pseudomorphic V overlayer on W(110) by rev-vdW-DF2 (remark: the same calculation in r2SCAN+rVV10 missed its lab check on wetting) -> ΔE per atom for adding monolayer 1 from unstrained bulk metal (< 0 for wetting) -0.31 eV, energy per atom to add ML 2, referenced to strain-free bulk metal -0.10 eV, energy per atom to add ML 3, referenced to strain-free bulk metal 0.00 eV, γ(1 ML/substrate) − γ(bare substrate), with μ_metal = E_bulk -0.70 J m-2, energy change per atom on swapping the first monolayer with the substrate's outermost layer 0.02 eV
pseudomorphic Cu overlayer on Al(111) by r2SCAN+rVV10 (remark: this method missed its lab check on wetting) -> ΔE per atom for adding monolayer 1 from unstrained bulk metal (< 0 for wetting) 0.26 eV, energy per atom to add ML 2, referenced to strain-free bulk metal 0.20 eV, energy per atom to add ML 3, referenced to strain-free bulk metal 0.20 eV, γ(1 ML/substrate) − γ(bare substrate), with μ_metal = E_bulk 0.59 J m-2, E_b(1 ML) = (E_slab + N E_atom − E_ML/slab)/N 3.88 eV, energy change per atom on swapping the first monolayer with the substrate's outermost layer -0.38 eV